Computed values

rutile TiO2 (space group No. 136), Pd at the Ti position, charge -2, spin 1, about D2h symmetry, nucleus: Ti with 6 O at 1.86 to 2.00 Å, 3.57 Å from the atom with the most spin, mean of 4 alike; r2SCAN on HSE06 geometries (remark: hardly checked against measurements for such a metal; the orbital term is left out, and may be large; in a test radical the isotropic part was over 25% off the all-electron value); ⁴⁷Ti anisotropic hyperfine coupling b (A∥ = a + 2b): 0.37 MHz